Calculated properties

| Crystal | Symmetry | Case | Theory | Remark | Work function φ [eV] |
|---|---|---|---|---|---|
| ScSe5 | Cmcm | sheet, 1 layer | HSE06+D3(BJ) | doubtful | 5.75 |